DFT results

Within r2SCAN+rVV10, Cr adsorbed on free-standing single-layer InSe is found to have a favored charge state with the Fermi energy at the gap centre of 1 e.
Within rev-vdW-DF2, substitutional Se on the S site in a freestanding pentagonal PdS2 monolayer is found to have a favored charge state with the Fermi energy at the gap centre of 0.00 e.
Re on Mo's site beside O on Se's site in free-standing monolayer 2H-MoSe2 was studied in rev-vdW-DF2, where its favored charge state with the Fermi energy at the gap centre equals 1 e.
Within rev-vdW-DF2, isolated rhenium adatom on an unsupported 2H-WSe2 monolayer is found to have a favored charge state with the Fermi energy at the gap centre of 0.00 e.
2H-MoS2 (monolayer, free-standing), defect: OH2_S was studied in rev-vdW-DF2, where its favored charge state with the Fermi energy at the gap centre equals 0.00 e.